1. anti-Th3P4-type Y4Sb3, Si at the Sb position, 1 of 12 replaced: OFR2 mean density of states in a window of roughly ±0.4 eV centred on EF 0.895 states/eV per atom